Calculated properties

formula	symmetry	system	functional	remark	result
Pt1 Te1	R3̄m	Sn_Pt, 12.5% Sn	r²SCAN+D3(BJ)	-	a-axis lattice constant 4.015 Å; unit cell dimension c 20.01 Å; doped-site bond distance d_avg, averaged over the 6 nearest neighbours 2.804 Å; change in average atomic volume 2.149 %
YNiO3	Pnma	Pd substituting for Y, 1 in 8	r²SCAN	-	a-axis lattice constant 5.458 Å; b lattice parameter 7.414 Å; unit cell dimension c 5.171 Å; change in average atomic volume -0.329 %
ScIn3GaN5	Imm2	-	r²SCAN	-	a-axis lattice constant 3.447 Å; b lattice parameter 3.450 Å; unit cell dimension c 24.32 Å
Fe1 Ga10 La2	Fmmm	Si_Ga (site 2 of 4), 1 in 20	GGA-PBEsol	not the ground state	a-axis lattice constant 6.014 Å; b lattice parameter 6.045 Å; unit cell dimension c 26.50 Å; doped-site bond distance d_avg, averaged over the 5 nearest neighbours 2.518 Å; change in average atomic volume -0.336 %
C1 Si1	P3m1	Na_Si (site 3 of 5), 1 in 35	r²SCAN	-	a-axis lattice constant 3.093 Å; unit cell dimension c 12.65 Å; doped-site bond distance d_avg, averaged over the 4 nearest neighbours 2.209 Å; change in average atomic volume 1.405 %
Cd5 Se5 Te1 Zn1	Pmm2	In_Cd (site 5 of 5), 1 in 10	r²SCAN	-	a-axis lattice constant 4.339 Å; b lattice parameter 4.359 Å; unit cell dimension c 18.52 Å; change in average atomic volume 1.462 %
Ni5Sb2	P-1	Bi substituting for Sb (10-fold site), 1 in 8	r²SCAN	-	a-axis lattice constant 5.427 Å; b lattice parameter 6.095 Å; unit cell dimension c 6.973 Å; doped-site bond distance d_avg, averaged over the 10 nearest neighbours 2.659 Å; change in average atomic volume 1.039 %
Ba1 Co2 N2	I4/mcm	O_N, 1 in 12	r²SCAN	-	a-axis lattice constant 6.038 Å; unit cell dimension c 8.982 Å; doped-site bond distance d_avg, averaged over the 3 nearest neighbours 1.837 Å; change in average atomic volume 0.038 %